First-principles data

Ti_4 on clean Si(100)-p(2×2) with buckled dimers, minimum-energy configuration found, non-reacted with the surface | HSE06+D3(BJ)//r²SCAN+rVV10 (remark: the same calculation in r2SCAN+rVV10 missed its lab check; may include a change of the surface itself; an atom lies within the surface; a much lower form may have been missed; the flat form isn't level) | Eb = (E_slab + n E_atom − E_cluster/slab)/n 4.72 eV
cluster of 3 platinum atoms on an octahedrally coordinated (1T) PtSe2 monolayer, minimum-energy configuration found, non-reacted with the surface | rev-vdW-DF2 (remark: the same calculation in r2SCAN+rVV10 missed its lab check; rests on an intact structure that is metastable against reacting with the surface; the program warned about an electronic state) | Eb = (E_slab + n E_atom − E_cluster/slab)/n 3.79 eV
a 2-atom Sn cluster on TiN(111), with a full layer of F in the places of the next N, lowest form found, unreacted with the surface | r²SCAN+rVV10 (remark: this method missed its lab check; an idealized termination) | Eb = (E_slab + n E_atom − E_cluster/slab)/n 1.44 eV
Sn6 cluster adsorbed on clean TaC(100), minimum-energy configuration found, non-reacted with the surface | DFT (PBEsol) (remark: the same calculation in r2SCAN+rVV10 missed its lab check; a larger cell may hold a lower, longer shape; the program warned about an electronic state) | Eb = (E_slab + n E_atom − E_cluster/slab)/n 3.85 eV